Simulation summary

crystal; symmetry; functional; formation energy [eV per atom]
Ti5Si2Te; #140; DFT-r2SCAN; -0.8
Zr6CuP2; #189; DFT-r2SCAN; -0.8